DFT results

## ThSn2Te4 (I-42d, #122)
HSE06 hybrid DFT results
calculated least direct gap: 1.21 eV

## CsPS3 (Immm, #71)
HSE06 hybrid DFT results
calculated band gap: 2.98 eV